Simulation summary

formula & symmetry & system & method & remark & result \\
\hline
rock-salt MgO & - & technetium-for-magnesium substitution, energetically preferred configuration in each charge state & HSE06 & the supercell may bias an open shell's anisotropy; not checked against measurements & slope of the formation energy with tensile biaxial strain in the (001) plane (charge 0, minimum over orientations) -50 meV/%; slope of the formation energy with tensile biaxial strain in the (001) plane (charge 0, maximum over orientations) -20 meV/%; slope of the formation energy with tensile strain under uniaxial stress along [110] (charge 0, minimum over orientations) -24 meV/%; slope of the formation energy with tensile strain under uniaxial stress along [110] (charge 0, maximum over orientations) -10 meV/% \\
alpha-Al2O3 & R-3c & magnesium-for-aluminum substitution, energetically preferred configuration in each charge state & HSEsol & the supercell may bias an open shell's anisotropy; not checked against measurements & slope of the formation energy with tensile biaxial strain in the (001) plane (charge +1, Fermi level at the valence band top) -108 meV/%; slope of the formation energy with tensile strain under uniaxial stress along [100] (charge +1, Fermi level at the valence band top, minimum over orientations) -50 meV/%; slope of the formation energy with tensile strain under uniaxial stress along [100] (charge +1, Fermi level at the valence band top, maximum over orientations) -23 meV/% \\
InGaZnO4 & P2/m & rhenium-for-gallium substitution, cation-ordered phase, lowest-total-energy configuration at each defect charge & HSE06 & the supercell may bias an open shell's anisotropy; not checked against measurements & slope of the formation energy with tensile biaxial strain in the (001) plane (charge +3, Fermi level at the valence band top) 73 meV/%; slope of the formation energy with tensile strain under uniaxial stress along [100] (charge +3, Fermi level at the valence band top) 0 meV/% \\
monoclinic HfO2 & P21/c & C on O's site, in its lowest form at each charge & r2SCAN & the supercell may bias an open shell's anisotropy; not checked against measurements & slope of the formation energy with tensile biaxial strain in the (001) plane (charge +1, Fermi level at the valence band top) -87 meV/%; slope of the formation energy with tensile strain under uniaxial stress along [100] (charge +1, Fermi level at the valence band top) -16 meV/% \\
monoclinic ZrO2 & - & nickel-for-zirconium substitution, energetically preferred configuration in each charge state & HSE06 & the supercell may bias an open shell's anisotropy; not checked against measurements & slope of the formation energy with tensile biaxial strain in the (001) plane (charge -1, Fermi level at the valence band top) 57 meV/%; slope of the formation energy with tensile strain under uniaxial stress along [100] (charge -1, Fermi level at the valence band top) -20 meV/% \\
alpha-quartz SiO2 & P3_221 & platinum-for-silicon substitution, energetically preferred configuration in each charge state & r2SCAN & the spin is unsure; the supercell may bias an open shell's anisotropy; not checked against measurements & slope of the formation energy with tensile biaxial strain in the (001) plane (charge +1, Fermi level at the valence band top) 66 meV/%; slope of the formation energy with tensile strain under uniaxial stress along [100] (charge +1, Fermi level at the valence band top, minimum over orientations) -8 meV/%; slope of the formation energy with tensile strain under uniaxial stress along [100] (charge +1, Fermi level at the valence band top, maximum over orientations) 47 meV/% \\
bixbyite In2O3 & Ia-3 & Fe on In's site, in its lowest form at each charge & r2SCAN & the supercell may bias an open shell's anisotropy; not checked against measurements & slope of the formation energy with tensile biaxial strain in the (001) plane (charge +2, Fermi level at the valence band top) 97 meV/%; slope of the formation energy with tensile strain under uniaxial stress along [110] (charge +2, Fermi level at the valence band top, minimum over orientations) 10 meV/%; slope of the formation energy with tensile strain under uniaxial stress along [110] (charge +2, Fermi level at the valence band top, maximum over orientations) 56 meV/% \\
β-Ga2O3 & C2/m & Cl on O's site next to Li on Ga's site, in its lowest form at each charge & DD-r²SCAN & the supercell may bias an open shell's anisotropy; not checked against measurements & slope of the formation energy with tensile biaxial strain in the (001) plane (charge +1, Fermi level at the valence band top) -207 meV/%; slope of the formation energy with tensile strain under uniaxial stress along [100] (charge +1, Fermi level at the valence band top) -80 meV/% \\
β-Si3N4 & P6_3/m & silicon vacancy defect, energetically preferred configuration in each charge state & HSE06 & the supercell may bias an open shell's anisotropy; not checked against measurements & slope of the formation energy with tensile biaxial strain in the (001) plane (charge -1, Fermi level at the valence band top) 85 meV/%; slope of the formation energy with tensile strain under uniaxial stress along [100] (charge -1, Fermi level at the valence band top, minimum over orientations) -54 meV/%; slope of the formation energy with tensile strain under uniaxial stress along [100] (charge -1, Fermi level at the valence band top, maximum over orientations) 108 meV/% \\